TaTiN2 in Pmn21, keeping the TaWN2 lattice by HSE12s+SOC -> theoretical energy band gap 0.00 eV
La3GaC in Pm-3m, keeping the Gd3GaC lattice by PBEsol+SOC -> theoretical energy band gap 0.00 eV
AgTaCl6 in R-3, +0.75% (0001) biaxial strain by RS-DDH+SOC -> theoretical energy band gap 4.11 eV
KInSi in P-6m2, on the lattice of KGaSi by LDA -> theoretical energy band gap 0.00 eV